Computed values

Calculations on Sc on the Hf site in orthorhombic CuScHfS₄ [Imma, No. 74] with r2SCAN with HSE06 band edges yield a transition level ε(1-/0) measured from the VBM of 0.01 eV and a transition level ε(1-/0) measured down from the CBM of 0.89 eV.
With r2SCAN+rVV10 with HSE06 band edges, we obtain for interstitial H in K2Te [Fm-3m] (in the growth that favours it most) an energy of defect formation with the Fermi level at the gap centre of 1.92 eV.